At the PBEsol level, a C-for-N substitution (CN) in trigonal In<sub>2</sub>NAs (P3m1, no. 156) (1 in 9) shows an electronic density of states near the Fermi level (within about 0.4 eV) of 0.174 states/eV per atom.

According to PBEsol, rhombohedral V<sub>3</sub>Bi<sub>2</sub> (R-3m, no. 166) has an E<sub>form</sub> of 0.10 eV per atom.

According to PBEsol, ScZnAlO4 (R3m) has an a of 3.250 Å, a lattice parameter c of 26.02 Å, a crystal density of 4.213 g cm⁻³, an average nearest-neighbor distance ⟨d<sub>NN</sub>⟩ of 1.971 Å and a shortest interatomic distance of 1.878 Å.

According to BLYP+D3, a neutral Zn vacancy (site 2 of 2) in Mg4Zn3O7 (C2/m) (56-atom cell) (remark: doubtful: the moment doesn't fit the electron count, so bands are partly filled on this k-mesh) has a theoretical widest band gap in the vicinity of the Fermi level of 2.697 eV and a theoretical highest occupied to lowest unoccupied eigenvalue gap of 0.000 eV.